Simulation summary

Calculations on the product complex of the gas-phase ligand exchange Pt(CH3)3Cp + AlH3 → PtH(CH3)2Cp + AlH2(CH3) (S = 0) with ωB97X-D3(BJ) yield a Al-C distance (bond that the reaction forms) of 1.97 Å and a Al-C Mayer bond order (bond that the reaction forms) of 1.06.

With PBE0-D3(BJ), we obtain for gaseous Al(C2H5)2Cl a Al-C distance (centre to ligand) of 1.952 Å, a Al-Cl distance (centre to ligand) of 2.116 Å, an intrinsic atomic orbital charge on the central Al of 1.09 e and a Bader charge on the central Al of 2.29 e.

With ωB97X-D3(BJ), we obtain for the transition state of the gas-phase ligand exchange Ru(C2H5)Cp(CO)2 + Al(CH3)3 → Ru(CH3)Cp(CO)2 + Al(C2H5)(CH3)2 (singlet path, step 2 of 2) a Al-C distance (bond that the reaction forms) of 2.06 Å and a Al-C Mayer bond order (bond that the reaction forms) of 0.67.

With ωB97X-D3(BJ), we obtain for gaseous Al(CF3) (name: (trifluoromethyl)aluminium) a Al-C distance of 2.094 Å.

Calculations on gaseous [AlMeCl2]2 with PBE0-D3(BJ) yield a Al-C distance (centre to ligand) of 1.925 Å, a shortest Al-Cl distance (centre to ligand) of 2.099 Å, a longest Al-Cl distance (centre to ligand) of 2.289 Å, an intrinsic atomic orbital charge on the central Al of 0.99 e, a Bader charge on the central Al of 2.37 e and a distance between the two central atoms of 3.208 Å.

With ωB97X-D3(BJ), we obtain for the product complex (PC) for the ligand exchange Ta(CH3)3Cl2(g) + AlH3(g) → TaH(CH3)2Cl2(g) + AlH2(CH3)(g) (S = 0) a Al-C distance (bond that the reaction forms) of 1.94 Å and a Al-C Mayer bond order (bond that the reaction forms) of 1.12.

Calculations on the product complex of the gas-phase ligand exchange In(CH3)3 + Al(C2H5)3 → In(C2H5)(CH3)2 + Al(C2H5)2(CH3) (singlet) with ωB97X-D3(BJ) yield a Al-C distance (bond that the reaction forms) of 1.96 Å and a Al-C Mayer bond order (bond that the reaction forms) of 1.15.

With ωB97X-D3(BJ), we obtain for the reactant complex of the gas-phase ligand exchange In(CH3)3 + Al(CH3)2Cl → In(CH3)2Cl + Al(CH3)3 (singlet) a Al-C distance (bond that the reaction forms) of 2.08 Å and a Al-C Mayer bond order (bond that the reaction forms) of 0.71.

With PBE0-D3(BJ), we obtain for gaseous AlMe2(SiH3) a Al-C distance (centre to ligand) of 1.956 Å, a Al-Si distance (centre to ligand) of 2.464 Å, an intrinsic atomic orbital charge on the central Al of 0.93 e and a Bader charge on the central Al of 2.19 e.

With ωB97X-D3(BJ), we obtain for the gas-phase reaction AlH(CH3)2 + HCOOH → AlH(HCOO)(CH3) + CH4 a Al-C distance (reacting bond in the first reactant) of 1.95 Å, a Al-C Mayer bond order (reacting bond in the first reactant) of 1.06, a Hirshfeld charge on the Al in the first reactant of 0.55 e, a H-O distance (reacting bond in the second reactant) of 0.97 Å and a H-O Mayer bond order (reacting bond in the second reactant) of 0.95.

With PBE0-D3(BJ), we obtain for gaseous Al(vinyl)Cl2 a Al-C distance (centre to ligand) of 1.916 Å, a Al-Cl distance (centre to ligand) of 2.085 Å, an intrinsic atomic orbital charge on the central Al of 1.05 e and a Bader charge on the central Al of 2.35 e.

Calculations on gaseous AlMe2(NHiPr) with PBE0-D3(BJ) yield a Al-C distance (centre to ligand) of 1.956 Å, a Al-N distance (centre to ligand) of 1.775 Å, an intrinsic atomic orbital charge on the central Al of 1.15 e and a Bader charge on the central Al of 2.33 e.